amorphous Ga₈Ge₁₅Te₇₇ (at.%)
functional: HSE06 hybrid DFT
remark: a learned potential made the glass
calculated band gap excluding tail states: 1.198 eV

amorphous (SiO₂)₀.₇₈₈(La₂O₃)₀.₁₈₂(B₂O₃)₀.₀₃
functional: r2SCAN+rVV10
remark: a learned potential made the glass
harmonic heat capacity at 500 K: 0.644 J/(g K)
harmonic heat capacity at 600 K: 0.679 J/(g K)

amorphous Ga₁₇Ge₂₆As₂₆Se₃₁ (at.%)
functional: r2SCAN+rVV10
remark: a learned potential made the glass
density: 4.912 g/cm3
Young's modulus E: 44.313 GPa
mean coordination number (MCN): 3.303
mean bond distance: 2.471 Å
energy of formation: -0.178 eV/atom

amorphous Y₀.₈₃Si₀.₁₇O₀.₇₄N₀.₅₆
functional: r2SCAN+rVV10
remark: a learned potential made the glass; this method failed its lab check; its conductivities tend to be low
harmonic (Allen-Feldman) thermal conductivity at 100 K: 0.466 W/m-K
harmonic (Allen-Feldman) thermal conductivity at 150 K: 0.628 W/m-K
harmonic (Allen-Feldman) thermal conductivity at 200 K: 0.735 W/m-K
harmonic (Allen-Feldman) thermal conductivity at 250 K: 0.806 W/m-K
harmonic (Allen-Feldman) thermal conductivity at 400 K: 0.914 W/m-K
harmonic (Allen-Feldman) thermal conductivity at 500 K: 0.946 W/m-K

amorphous Zr₇₈P₂₂ (at.%)
functional: r2SCAN meta-GGA
remark: a learned potential made the glass; not converged
Seebeck coefficient at 300 K: 1.5 μV K⁻¹

amorphous Zn67Ga26In7 oxide
functional: r2SCAN with HSE06's shift
remark: a learned potential made the glass
n (λ = 633 nm): 2.004

amorphous (Nb₂O₅)₀.₄₂₉(HfO₂)₀.₄₇₁(TeO₂)₀.₁
functional: r2SCAN+rVV10
remark: a learned potential made the glass
glass-limit thermal conductivity at 300 K from Cahill's formula: 0.83 W/m-K
Cahill-Pohl lower limit to the thermal conductivity at high T: 0.90 W/m-K
P-wave velocity VP: 4.48 km s⁻¹
transverse sound speed cT: 2.40 km s⁻¹

amorphous Cu₄₆Zr₄₆Al₈ (at.%)
functional: r2SCAN meta-GGA
remark: a learned potential made the glass
harmonic heat capacity at 500 K: 0.333 J/(g K)
harmonic heat capacity at 600 K: 0.335 J/(g K)